crystal, space group, case, method, remark, result
tetragonal O4TiW, "P-421m, no. 113", -, DFT (LDA), -, volume 10.6 Å³ per atom
TaNbC2, P-6m2, "(11-20) surface, 7.6 Å film", DFT-PBEsol, -, surface energy 2.74 J/m²
Ge3MgO6Sn2, -, two-dimensional structure, DFT-r2SCAN, doubtful, ionization energy 5.63 eV
ZrTiN2, P4/mmm, "neutral Zr vacancy, under +1.5% of biaxial strain in the (001) plane, 32-atom cell", DFT-PBEsol, -, mean outward shift of the defect site's first shell of neighbours 0.013 Å; largest shift of a host atom 0.131 Å